Simulation summary

According to PBE+U, EuRh4B (P6/mmm) has a ΔHf of -0.32 eV per atom.
At the MS2 level, Cr5B2Si (I4/mcm) (remark: doubtful: it includes the strain energy of another functional's geometry) shows a ΔHf of -0.20 eV per atom.
At the GGA-PBE level, iron sulfide (FeS) (F-43m) shows a ΔHf of -0.29 eV per atom. In the lab, FeS (troilite, P-62c) shows a formation enthalpy of -102 kJ/mol (298 K).
At the rSCAN level, NiAgCo2 intermetallic (P4/mmm) (remark: doubtful: it includes the strain energy of another functional's geometry) shows a ΔHf of 0.31 eV per atom.
At the r2SCAN+D3(BJ) level, SiO2 (P6222) (remark: doubtful: it includes the strain energy of another functional's geometry) shows a ΔHf of -2.93 eV per atom. Experiment gives SiO2 (cristobalite) a formation enthalpy of -909.5 kJ/mol (298 K).
At the PET-MAD-S 1.6 (machine-learned potential) level, InB5N4P2 (P3m1) (remark: doubtful: it includes the strain energy of another functional's geometry) shows a ΔHf of 0.08 eV per atom.
At the r²SCAN level, ruthenium silicide (RuSi) (Fm-3m) shows a ΔHf of 0.06 eV per atom. Measurements on RuSi (phase not stated) find a formation enthalpy of -67 kJ/mol (298 K).
At the PET-OMAD-S (machine-learned potential) level, Cd2SSe (Cm) (Cm-ordered, unlike-pair fraction 50%) shows a ΔHf of -0.60 eV per atom.
At the MS2 level, TaNS (P21/c) (remark: doubtful: it includes the strain energy of another functional's geometry) shows a ΔHf of -0.89 eV per atom.
At the MACE-MPA-0 (machine-learned potential) level, LaNaOS (P4/nmm) shows a ΔHf of -2.36 eV per atom.
According to GGA-PBE, tetragonal PbTiO3 (P4mm) has a ΔHf of -2.32 eV per atom. As measured, it has a formation enthalpy of -1198.7 kJ/mol, or -2.4847 eV/atom (macedonite, 298.15 K).
At the GGA-PBEsol level, niobium molybdenum chromium nitride (NbMo2CrN4) (P-6m2) shows a ΔHf of -0.79 eV per atom.